Computed values

pyrite-type zinc diselenide (Pa-3), selenium-site chlorine (ClSe), 1/16 substitution by HSE06 → theoretical largest spacing between adjacent energy levels near the Fermi level 1.201 eV, theoretical HOMO-LUMO energy gap ΔE_HL 0.399 eV, total spin moment per cell 1 μB, largest single-site spin moment (m_max) 0.474 μB
FeMoSi2 (1 0 0) surface (P2_1), 9.3 Å thick film by PBEsol → E_vac − E_F 3.94 eV
ZrSnS2Se2 (P2/m), selenium-site chlorine (ClSe), (100) biaxial strain ε_∥ = +3% (ordered-cell indexing), 12.5% Cl by PBE+D3(BJ) → D(E) averaged from about 0.4 eV below to about 0.4 eV above E_F 0.175 states/eV per atom
WMo3S8 (Pmm2), neutral missing molybdenum atom (VMo) (site 3 of 3), calculated in a cell of 24 atoms by PBE (remark: doubtful: the moment doesn't fit the electron count, so bands are partly filled on this k-mesh) → total spin moment per cell 1.816 μB, largest single-site spin moment (m_max) 0.236 μB
Al2GaP3 (P3m1), neutral interstitial aluminum (Al_{i}), calculated in a cell of 24 atoms by LDA (remark: doubtful) → total spin moment per cell 0.000 μB, largest single-site spin moment (m_max) 0.000 μB
epsilon-iron monosilicide, iron-site manganese (MnFe), x_Mn = 12.5% by LDA → total spin moment per cell 5.038 μB, largest single-site spin moment (m_max) 1.604 μB
R-niobium pentoxide (1 0 0) surface, 19.5 Å thick film by PBE → theoretical band gap E_g 1.30 eV; vs experiment: Nb2O5 (phase not stated): band gap = 3.4 eV (n-type)
AlInB6N8 (Cm) by PBEsol+D3(BJ) → CBM effective mass 0.58 m0